Calculated properties

We ran PBEsol on the Mn_Si substitutional defect at the (110) twin boundary in MnP-type NiSi (one solute atom per 0.68 nm²) (remark: not checked against measurements) and found that its min E_seg vs. substitutional solute in bulk NiSi (E_seg < 0: segregation favored) is -0.81 eV. We ran r2SCAN on Si substituting for Ni at the coincidence interface of Pnma NiSi(010) with Ta-terminated WC-type TaN(0001) (substituting for Ni 1.0 Å from the interface plane, one antisite atom per 1.42 nm², matched at 5:19 surface cells, rotated by 7.4°, TaN strained by 3.5% and -3%) (remark: not checked against measurements; an idealized interface, with no sites tried inside the TaN) and found that its ΔE_seg from a substitutional site in bulk NiSi (negative = attractive) is -1.64 eV. When Si substituting for Ni at the coincidence interface of Pnma NiSi(010) with two sheets of graphene (substituting for Ni 1.0 Å from the interface plane, one antisite atom per 1.13 nm², matched at 4:21 surface cells, rotated by 12.6°, graphene strained by 2.4% and 1%) is calculated with r2SCAN+rVV10 (remark: not checked against measurements; an idealized interface, with no sites tried inside the graphene; the antisite atom relaxes over 1 Å off that site), the ΔE_seg from a substitutional site in bulk NiSi (negative = attractive) is -1.95 eV.